DFT results

According to rev-vdW-DF2, Ir(CH2CHCHCH2)_ads on iridium (211) has a shortest adsorbate-surface Ir-Ir bond length of 2.55 Å, a shortest C–Ir bond length between adsorbate and surface of 2.15 Å, an internal Ir-C bond length of the adsorbate of 2.08 Å and a largest C-C bond length inside the adsorbate of 1.49 Å.